formula & symmetry & method & transport spin polarization P$_{t}$ [%] \\
\hline
trigonal MgPuS$_{2}$ & P-3m1 & r2SCAN & 90 \\
Sr3RhTi2O9 & P4/mmm & r2SCAN & -58 \\
trigonal Sr$_{3}$Ni$_{2}$Zn$_{2}$P$_{4}$ & P-3m1 & r2SCAN & -8 \\
monoclinic Rb$_{2}$CaCu$_{3}$F$_{12}$ & C2/m & r2SCAN & -61 \\
tetragonal Ba$_{3}$Gd$_{2}$O$_{7}$ & I4/mmm & r2SCAN & 100 \\
tetragonal SrRhPF & P4/nmm & r2SCAN & 23 \\
monoclinic RbFePuS$_{3}$ & P2$_{1}$/m & r²SCAN+rVV10 & 100 \\
orthorhombic LiBa$_{4}$Y$_{2}$Cu$_{5}$O$_{14}$ & Fmm2 & r2SCAN & 2 \\